Simulation summary

cubic Mg$_6$PbO$_8$ (space group Fm$\bar{3}$m, #225); MACE-MPA-0 (machine-learned potential); bulk modulus B 120 GPa